- amorphous In-Ga-O with In:Ga = 1:5, Ga atom (bonded to 4 O; 2.87 Å from the defect) at interstitial H (charge -1; as H on metal; nearest metals Ga at 1.5 Å, Ga at 2.3 Å, Ga at 2.9 Å, Ga at 3.3 Å and In at 3.4 Å): r²SCAN (remark: not checked against measurements; a learned potential made the glass; usually not the lowest form at this charge; without the cell's charged background, about 0.2 eV higher per unit of positive charge; with the core hole its sign may differ) initial-state ΔBE(Ga 1s) vs. the Ga mean in the defect-free film -0.06 eV, Ga 1s binding energy shift in the initial-state approximation, relative to the same atom without the defect -0.03 eV
- amorphous Ga-Zn-O with Ga:Zn = 5:1, Ga atom (bonded to 4 O and 1 H; to 4 O without the defect; 1.71 Å from the defect) at interstitial H (charge -1; as H on metal; nearest metals Ga at 1.6 Å, Ga at 1.7 Å, Ga at 2.8 Å, Ga at 3.0 Å and Ga at 3.1 Å): r²SCAN (remark: not checked against measurements; a learned potential made the glass; usually not the lowest form at this charge; without the cell's charged background, about 0.2 eV higher per unit of positive charge; with the core hole its sign may differ) initial-state ΔBE(Ga 1s) vs. the Ga mean in the defect-free film -0.02 eV, Ga 1s binding energy shift in the initial-state approximation, relative to the same atom without the defect -0.13 eV
- amorphous In-Ga-O with In:Ga = 1:2, Ga atom (bonded to 4 O; 2.61 Å from the defect) at interstitial H (charge -1; as a hydroxyl; nearest metals Ga at 2.4 Å, Ga at 2.6 Å, In at 2.7 Å, Ga at 2.9 Å and In at 2.9 Å): r²SCAN (remark: not checked against measurements; a learned potential made the glass; metals trap two of the electrons, and in HSE06 such forms are almost never as stable as charge +1; includes a lasting rearrangement of the glass; without the cell's charged background, about 0.2 eV higher per unit of positive charge; with the core hole its sign may differ) initial-state ΔBE(Ga 1s) vs. the Ga mean in the defect-free film 0.12 eV, Ga 1s binding energy shift in the initial-state approximation, relative to the same atom without the defect 0.06 eV
- a-Ga2O3, Ga atom (bonded to 5 O; 2.67 Å from the defect) at interstitial H (charge +1; as a hydroxyl; nearest metals Ga at 2.4 Å, Ga at 2.4 Å, Ga at 2.6 Å, Ga at 2.7 Å and Ga at 3.4 Å): r²SCAN (remark: not checked against measurements; a learned potential made the glass; without the cell's charged background, about 0.2 eV higher per unit of positive charge; with the core hole its sign may differ) initial-state ΔBE(Ga 1s) vs. the Ga mean in the defect-free film 0.20 eV, Ga 1s binding energy shift in the initial-state approximation, relative to the same atom without the defect 0.14 eV
- amorphous InGaZnO_x (In/Ga/Zn molar ratio 2/3/1), Ga atom (bonded to 5 O; 3.77 Å from the defect) at an O vacancy holding two H (charge 0; as two H on metals; the missing O was bonded to 1 In, 2 Ga and 1 Zn; nearest metals Ga at 2.0 Å, Ga at 2.2 Å, In at 2.3 Å, Zn at 2.8 Å and Ga at 3.4 Å): r²SCAN (remark: not checked against measurements; a learned potential made the glass; with the core hole its sign may differ) initial-state ΔBE(Ga 1s) vs. the Ga mean in the defect-free film -0.40 eV, Ga 1s binding energy shift in the initial-state approximation, relative to the same atom without the defect 0.11 eV
- amorphous InGaZnO_x (In/Ga/Zn molar ratio 3/1/1), Ga atom (bonded to 5 O; 3.36 Å from the defect) at an O vacancy holding one H (charge +1; as H on metal; the missing O was bonded to 3 In; nearest metals In at 2.0 Å, In at 2.1 Å, In at 2.3 Å, Zn at 2.8 Å and Ga at 3.3 Å): r²SCAN (remark: not checked against measurements; a learned potential made the glass; includes a lasting rearrangement of the glass; without the cell's charged background, about 0.2 eV higher per unit of positive charge; with the core hole its sign may differ) initial-state ΔBE(Ga 1s) vs. the Ga mean in the defect-free film 0.03 eV, Ga 1s binding energy shift in the initial-state approximation, relative to the same atom without the defect -0.06 eV
- amorphous InGaZnO_x (In/Ga/Zn molar ratio 1/2/1), Ga atom (bonded to 4 O; 3.90 Å from the defect) at interstitial H (charge -1; as a hydroxyl; nearest metals Ga at 2.3 Å, Ga at 2.3 Å, Zn at 2.8 Å, Zn at 3.0 Å and In at 3.0 Å): r²SCAN (remark: not checked against measurements; a learned potential made the glass; metals trap two of the electrons, and in HSE06 such forms are almost never as stable as charge +1; includes a lasting rearrangement of the glass; without the cell's charged background, about 0.2 eV higher per unit of positive charge; with the core hole its sign may differ) initial-state ΔBE(Ga 1s) vs. the Ga mean in the defect-free film 0.01 eV, Ga 1s binding energy shift in the initial-state approximation, relative to the same atom without the defect 0.09 eV
- amorphous In-Ga-O with In:Ga = 2:1, Ga atom (bonded to 4 O; to 5 O without the defect; 2.42 Å from the defect) at an O vacancy (charge +2; the missing O was bonded to 3 In and 1 Ga; nearest metals In at 2.3 Å, Ga at 2.4 Å, In at 2.5 Å, In at 3.2 Å and Ga at 3.5 Å): r²SCAN (remark: not checked against measurements; a learned potential made the glass; without the cell's charged background, about 0.2 eV higher per unit of positive charge; with the core hole its sign may differ) initial-state ΔBE(Ga 1s) vs. the Ga mean in the defect-free film 0.45 eV, Ga 1s binding energy shift in the initial-state approximation, relative to the same atom without the defect 0.41 eV
- amorphous Ga-Zn-O with Ga:Zn = 2:1, Ga atom (bonded to 4 O; 2.54 Å from the defect) at interstitial H (charge -1; as a hydroxyl; nearest metals Ga at 2.5 Å, Ga at 2.7 Å, Ga at 3.1 Å, Ga at 3.3 Å and Ga at 3.3 Å): r²SCAN (remark: not checked against measurements; a learned potential made the glass; metals trap two of the electrons; includes a lasting rearrangement of the glass; without the cell's charged background, about 0.2 eV higher per unit of positive charge; with the core hole its sign may differ) initial-state ΔBE(Ga 1s) vs. the Ga mean in the defect-free film -0.23 eV, Ga 1s binding energy shift in the initial-state approximation, relative to the same atom without the defect -0.45 eV
- amorphous In-Ga-O with In:Ga = 3:1, Ga atom (neighbours O at 1.93, 1.95, 1.96, 1.99, 2.03 and 2.16 Å; nearest metal Ga at 2.90 Å), defect-free, quenched sample 8: r²SCAN (remark: not checked against measurements; a learned potential made the glass) initial-state ΔBE(Ga 1s) vs. the Ga mean in the defect-free film -0.15 eV
- amorphous In-Ga-Zn oxide (In:Ga:Zn = 1:3:2), Ga atom (bonded to 4 O; 3.54 Å from the defect) at an O vacancy (charge +2; the missing O was bonded to 1 In, 1 Ga and 2 Zn; nearest metals Ga at 2.0 Å, Zn at 2.1 Å, Zn at 2.5 Å, In at 2.7 Å and Ga at 3.5 Å): r²SCAN (remark: not checked against measurements; a learned potential made the glass; includes a lasting rearrangement of the glass; without the cell's charged background, about 0.2 eV higher per unit of positive charge; with the core hole its sign may differ) initial-state ΔBE(Ga 1s) vs. the Ga mean in the defect-free film 0.11 eV, Ga 1s binding energy shift in the initial-state approximation, relative to the same atom without the defect 0.01 eV
- a-InGaZnO4, Ga atom (bonded to 4 O; 3.99 Å from the defect) at interstitial H (charge -1; as H on metal; nearest metals In at 1.8 Å, In at 2.2 Å, Zn at 2.4 Å, Ga at 3.1 Å and Ga at 3.3 Å): r²SCAN (remark: not checked against measurements; a learned potential made the glass; usually not the lowest form at this charge; includes a lasting rearrangement of the glass; without the cell's charged background, about 0.2 eV higher per unit of positive charge; with the core hole its sign may differ) initial-state ΔBE(Ga 1s) vs. the Ga mean in the defect-free film -0.11 eV, Ga 1s binding energy shift in the initial-state approximation, relative to the same atom without the defect 0.00 eV
- amorphous InGaZnO_x (In/Ga/Zn molar ratio 2/1/1), Ga atom (bonded to 4 O; 3.75 Å from the defect) at an O vacancy holding two H (charge 0; as two H on metals; the missing O was bonded to 3 In; nearest metals In at 1.9 Å, In at 2.1 Å, In at 2.3 Å, In at 3.1 Å and Ga at 3.4 Å): r²SCAN (remark: not checked against measurements; a learned potential made the glass; with the core hole its sign may differ) initial-state ΔBE(Ga 1s) vs. the Ga mean in the defect-free film -0.10 eV, Ga 1s binding energy shift in the initial-state approximation, relative to the same atom without the defect 0.02 eV
- amorphous Ga-Zn-O with Ga:Zn = 1:2, Ga atom (neighbours O at 1.81, 1.84, 1.87 and 1.88 Å; nearest metal Zn at 2.68 Å), defect-free, quenched sample 6: r²SCAN (remark: not checked against measurements; a learned potential made the glass) initial-state ΔBE(Ga 1s) vs. the Ga mean in the defect-free film 0.14 eV
- amorphous In-Ga-O with In:Ga = 1:1, Ga atom (bonded to 4 O; 2.45 Å from the defect) at interstitial H (charge +1; as a hydroxyl; nearest metals In at 2.4 Å, Ga at 2.4 Å, Ga at 2.5 Å, In at 2.6 Å and In at 3.8 Å): r²SCAN (remark: not checked against measurements; a learned potential made the glass; without the cell's charged background, about 0.2 eV higher per unit of positive charge; with the core hole its sign may differ) initial-state ΔBE(Ga 1s) vs. the Ga mean in the defect-free film 0.30 eV, Ga 1s binding energy shift in the initial-state approximation, relative to the same atom without the defect 0.28 eV
- amorphous Ga-Zn-O with Ga:Zn = 1:5, Ga atom (bonded to 4 O; 3.73 Å from the defect) at interstitial H (charge +1; as a hydroxyl; nearest metals Zn at 2.4 Å, Zn at 2.5 Å, Zn at 2.5 Å, Zn at 2.6 Å and Zn at 2.8 Å): r²SCAN (remark: not checked against measurements; a learned potential made the glass; includes a lasting rearrangement of the glass; without the cell's charged background, about 0.2 eV higher per unit of positive charge; with the core hole its sign may differ) initial-state ΔBE(Ga 1s) vs. the Ga mean in the defect-free film 0.15 eV, Ga 1s binding energy shift in the initial-state approximation, relative to the same atom without the defect -0.13 eV
- amorphous InGaZnO_x (In/Ga/Zn molar ratio 1/1/2), Ga atom (bonded to 4 O; 3.85 Å from the defect) at an O vacancy (charge 0; the missing O was bonded to 1 In, 1 Ga and 2 Zn; nearest metals Zn at 1.8 Å, In at 1.9 Å, Zn at 1.9 Å, Ga at 2.5 Å and Zn at 3.4 Å): r²SCAN (remark: not checked against measurements; a learned potential made the glass; with the core hole its sign may differ) initial-state ΔBE(Ga 1s) vs. the Ga mean in the defect-free film 0.04 eV, Ga 1s binding energy shift in the initial-state approximation, relative to the same atom without the defect -0.01 eV
- amorphous Ga-Zn oxide (Ga:Zn = 1:1), Ga atom (with a share of the trapped electrons; neighbours O at 1.82, 1.87 and 1.99 Å; nearest metal Zn at 2.62 Å; 1.5 Å from the defect) at an O vacancy with one H 2.2 Å away (charge -1; as H on metal; the missing O was bonded to 1 Ga and 3 Zn; the metals nearest to the vacant site are Ga at 1.5 Å, Zn at 1.7 Å, Zn at 1.8 Å, Zn at 2.0 Å and Ga at 3.3 Å): r²SCAN (remark: not checked against measurements; a learned potential made the glass; metals trap two of the electrons; without the cell's charged background, about 0.2 eV higher per unit of positive charge; with the core hole its sign may differ) initial-state ΔBE(Ga 1s) vs. the Ga mean in the defect-free film 0.01 eV, Ga 1s binding energy shift in the initial-state approximation, relative to the same atom without the defect 0.22 eV
- amorphous In-Ga-Zn oxide (In:Ga:Zn = 1:4:1), Ga atom (bonded to 4 O; 2.36 Å from the defect) at interstitial H (charge -1; as a hydroxyl; nearest metals Zn at 2.4 Å, Ga at 2.4 Å, Ga at 2.4 Å, Ga at 2.5 Å and Ga at 2.7 Å): r²SCAN (remark: not checked against measurements; a learned potential made the glass; metals trap two of the electrons, and in HSE06 such forms are almost never as stable as charge +1; includes a lasting rearrangement of the glass; without the cell's charged background, about 0.2 eV higher per unit of positive charge; with the core hole its sign may differ) initial-state ΔBE(Ga 1s) vs. the Ga mean in the defect-free film 0.56 eV, Ga 1s binding energy shift in the initial-state approximation, relative to the same atom without the defect 0.21 eV